When tetragonal In(110) on top of tetragonal Nb₄N₅(001) is calculated with r²SCAN+rVV10, the work of separation is 0.925 J/m², the shortest distance across is 3.10 Å and the contact potential is 1.11 eV.

When Pm-3m LaPd3(110) on Pna21 BiInO3(010) is calculated with r²SCAN+rVV10, the shortest distance across is 2.34 Å and the interface dipole is -0.716 eV.

We ran r²SCAN+rVV10 on the Al(110)–ML WSSe (Se side down) interface and found that its unrelaxed work of separation is 0.479 J/m², its spacing is 2.79 Å, its work function of the contact is 4.07 eV and its change of vacuum level on adding the sheet is 0.570 eV.

We ran r²SCAN+rVV10 with HSE06 band edges on the orthorhombic AlInN₂(100) [wurtzite (11-20)]/tetragonal AlGaAs₂(112) [zincblende (110)] interface and found that its valence offset (film less substrate) is -0.925 eV and its conduction offset (film less substrate) is -0.160 eV.

We ran r²SCAN+rVV10 on Sc4 Si1 Te3 (space group P2/c) and found that its net moment is 0.00 μB per atom.

We ran r²SCAN+rVV10 on Pm-3m MgAg(110) on I4mm BaSrTi2O6(100) [perovskite (110)] and found that its shortest distance across is 1.92 Å and its interface dipole is 0.338 eV.

When cubic YbPd(110) on top of orthorhombic FeAl₆(111) is calculated with r²SCAN+rVV10, the work of separation is 2.51 J/m², the shortest distance across is 2.41 Å and the contact potential is -1.08 eV.

When the cubic Au(100)/monoclinic CuNbO₃(110) interface is calculated with r²SCAN+rVV10 with HSE06 band edges (remark: this method failed a lab check: a barrier's change between two metals on one substrate), the electron barrier is 0.626 eV and the hole barrier is 1.62 eV.

When hexagonal SrPd₅(10-10) on top of orthorhombic PtGe(101) is calculated with r²SCAN+rVV10, the work of separation is 3.26 J/m², the shortest distance across is 2.31 Å and the contact potential is 0.274 eV.

When the trigonal SnSe₂(0001)/tetragonal CuGaSe₂(101) interface is calculated with r²SCAN+rVV10 with HSE06 band edges, the valence offset (film less substrate) is -0.562 eV and the conduction offset (film less substrate) is -0.657 eV.

We ran HSE06 + spin-orbit coupling on Ge/SiGe (Ge content 71.875%), strained to Si₀.₀₃Ge₀.₉₇ (001) and found that its electron barrier from the first layer into the second is -0.108 eV, its hole barrier from the first layer into the second is 0.185 eV, its calculated first layer's gap is 0.715 eV and its calculated second layer's gap is 0.791 eV.

We ran r²SCAN+rVV10 on P41212 TeO2(101) on R-3m RbLaSe2(10-14) and found that its work of separation is 0.642 J/m², its shortest distance across is 2.46 Å and its interface dipole is 0.434 eV.